compound  theory  remark  energy relative to the P6322 structure [meV/atom]
high quartz (SiO₂)  DFT-PBE  doubtful: it includes the strain energy of another functional's geometry  8.01